DFT results

Mg4Pd2Sn3 (C2/m) by r²SCAN -> width of the photon-energy range with hyperbolic dispersion 0.00 eV, mean imaginary part of the interband dielectric function from 800 to 2500 nm 41
Hf2ZrZn (P4/mmm) by r²SCAN -> width of the photon-energy range with hyperbolic dispersion 0.00 eV, mean imaginary part of the interband dielectric function from 800 to 2500 nm 34